{"formula": "amorphous InGaZnO4 generated with a cooling rate of 270 K/ps", "case": "O atom (neighbours Ga at 1.89 Å (which has 4 O), Ga at 1.97 Å (4 O), In at 2.16 Å (4 O); 2.27 Å from the defect) at an O vacancy (charge +2; the missing O was bonded to 2 In and 1 Ga; nearest metals Ga at 2.1 Å, In at 2.4 Å, In at 2.8 Å, Ga at 3.5 Å and In at 3.8 Å), spectral broadening 1 eV, measured ZnO peak used as the energy calibration standard", "xc": "r2SCAN with half a core hole", "remark": "such values missed their lab check; a learned potential made the glass; includes a lasting rearrangement of the glass", "O K-edge onset energy (σ = 0.25 Mb) [eV]": 531.72, "normalized first moment of the O K-edge XAS spectrum over 528–548 eV [eV]": 538.85, "X-ray absorption peak energy E_p (O K edge, 1st of 3 peaks) [eV]": 534.6, "O K-edge XAS peak position (peak 2 of 3) [eV]": 540.3, "hν at O K-edge XAS peak 3 of 3 [eV]": 543.7}
{"formula": "amorphous In-Ga-Zn oxide (In:Ga:Zn = 2:3:1)", "case": "O atom (neighbours Ga at 1.85 Å (which has 4 O), Ga at 1.86 Å (4 O), Zn at 2.01 Å (4 O)), defect-free, quenched sample 5, 1 eV broadening, energy scale calibrated to ZnO's measured peak", "xc": "r2SCAN with a full core hole", "remark": "such values missed their lab check; a learned potential made the glass", "O K-edge onset energy (σ = 0.25 Mb) [eV]": 532.45, "normalized first moment of the O K-edge XAS spectrum over 528–548 eV [eV]": 538.66, "X-ray absorption peak energy E_p (O K edge, 1st of 2 peaks) [eV]": 534.9, "O K-edge XAS peak position (peak 2 of 2) [eV]": 537.4}